We ran DFT (r2SCAN) on K5EuMo4O16 (P2/m) and found that its NN Mo–O separation is 1.73 Å, its NN Eu–O separation is 2.31 Å and its NN K–O separation is 2.58 Å. We ran r2SCAN+rVV10 on CaLaBi6 (P4/mmm) and found that its nearest-neighbour spacing d(Bi–Bi) is 3.49 Å, its NN Ca–Bi separation is 3.49 Å and its NN La–Bi separation is 3.49 Å. When La2TiAu3Al4 (P-4m2) is calculated with DFT (r2SCAN), the NN Au–Al separation is 2.58 Å, the NN Ti–Al separation is 2.68 Å and the NN La–Al separation is 3.31 Å. When Rb2SrCuF6 (I4/mmm) is calculated with DFT (r2SCAN), the NN Cu–F separation is 1.89 Å, the NN Sr–F separation is 2.35 Å and the NN Rb–F separation is 3.08 Å.